Computed values

F–Ni pair (neutral atoms, isolated), lowest-energy state found, classical scattering from the repulsive branch, as a function of c.m. collision energy / scalar-relativistic PBE0 (remark: not checked against measurements) / transport cross-section σ_tr at E = 100 eV 2.25 Å² / transport cross-section σ_tr at E = 300 eV 1.29 Å² / transport cross-section σ_tr at E = 1000 eV 0.632 Å² / transport cross-section σ_tr at E = 3000 eV 0.290 Å²
Sb–La pair (neutral atoms, isolated), lowest-energy state found, classical scattering from the repulsive branch, as a function of c.m. collision energy / scalar-relativistic MP2 (remark: not checked against measurements) / transport cross-section σ_tr at E = 100 eV 6.30 Å² / transport cross-section σ_tr at E = 300 eV 3.89 Å²
an isolated pair of neutral Cl and Ca atoms, lowest electronic state found, classical scattering by the repulsive part of the potential, by centre-of-mass energy / scalar-relativistic r2SCAN (remark: not checked against measurements) / transport cross-section σ_tr at E = 100 eV 3.50 Å² / transport cross-section σ_tr at E = 300 eV 2.00 Å² / transport cross-section σ_tr at E = 1000 eV 0.900 Å² / transport cross-section σ_tr at E = 3000 eV 0.391 Å²
Se–Sn pair (neutral atoms, isolated), lowest-energy state found, classical scattering from the repulsive branch, as a function of c.m. collision energy / scalar-relativistic LDA (remark: not checked against measurements) / transport cross-section σ_tr at E = 100 eV 4.70 Å² / transport cross-section σ_tr at E = 300 eV 3.02 Å² / transport cross-section σ_tr at E = 1000 eV 1.71 Å² / transport cross-section σ_tr at E = 3000 eV 0.890 Å²
an isolated pair of neutral P and Zr atoms, lowest electronic state found, classical scattering by the repulsive part of the potential, by centre-of-mass energy / scalar-relativistic Hartree-Fock (remark: not checked against measurements) / transport cross-section σ_tr at E = 100 eV 3.99 Å² / transport cross-section σ_tr at E = 300 eV 2.37 Å² / transport cross-section σ_tr at E = 1000 eV 1.13 Å² / transport cross-section σ_tr at E = 3000 eV 0.537 Å²
isolated neutral Cs–Cs atom pair, lowest-energy state found, classical scattering from the repulsive branch, as a function of c.m. collision energy / scalar-relativistic Hartree-Fock (remark: not checked against measurements) / transport cross-section σ_tr at E = 100 eV 7.43 Å² / transport cross-section σ_tr at E = 300 eV 4.33 Å² / transport cross-section σ_tr at E = 1000 eV 2.26 Å² / transport cross-section σ_tr at E = 3000 eV 1.17 Å²
Si–Sn pair (neutral atoms, isolated), lowest-energy state found, classical scattering from the repulsive branch, as a function of c.m. collision energy / scalar-relativistic PBE0 (remark: not checked against measurements; the basis may hold a barely bound electron too tightly) / transport cross-section σ_tr at E = 3000 eV 0.583 Å²
isolated neutral Tc–Tc atom pair, lowest-energy state found, classical scattering from the repulsive branch, as a function of c.m. collision energy / scalar-relativistic MP2 (remark: not checked against measurements; less sure, as one determinant describes the pair poorly; far from CCSD(T), as second order isn't enough) / transport cross-section σ_tr at E = 100 eV 4.34 Å² / transport cross-section σ_tr at E = 300 eV 2.97 Å² / transport cross-section σ_tr at E = 1000 eV 1.76 Å² / transport cross-section σ_tr at E = 3000 eV 0.944 Å²
Sc–Cu pair (neutral atoms, isolated), lowest-energy state found, classical scattering from the repulsive branch, as a function of c.m. collision energy / scalar-relativistic MP2 (remark: not checked against measurements; less sure, as one determinant describes the pair poorly) / transport cross-section σ_tr at E = 100 eV 3.18 Å² / transport cross-section σ_tr at E = 300 eV 1.91 Å² / transport cross-section σ_tr at E = 1000 eV 1.02 Å² / transport cross-section σ_tr at E = 3000 eV 0.520 Å²
Na–Br pair (neutral atoms, isolated), lowest-energy state found, classical scattering from the repulsive branch, as a function of c.m. collision energy / scalar-relativistic PBE0 (remark: not checked against measurements) / transport cross-section σ_tr at E = 100 eV 3.09 Å² / transport cross-section σ_tr at E = 300 eV 1.78 Å² / transport cross-section σ_tr at E = 1000 eV 0.880 Å² / transport cross-section σ_tr at E = 3000 eV 0.398 Å²
O–Rb pair (neutral atoms, isolated), lowest-energy state found, classical scattering from the repulsive branch, as a function of c.m. collision energy / scalar-relativistic LDA (remark: not checked against measurements) / transport cross-section σ_tr at E = 100 eV 2.59 Å² / transport cross-section σ_tr at E = 300 eV 1.58 Å² / transport cross-section σ_tr at E = 1000 eV 0.752 Å² / transport cross-section σ_tr at E = 3000 eV 0.334 Å²
Cl–Tl pair (neutral atoms, isolated), lowest-energy state found, classical scattering from the repulsive branch, as a function of c.m. collision energy / scalar-relativistic CCSD(T) (remark: not checked against measurements) / transport cross-section σ_tr at E = 100 eV 4.52 Å² / transport cross-section σ_tr at E = 300 eV 2.78 Å² / transport cross-section σ_tr at E = 1000 eV 1.51 Å²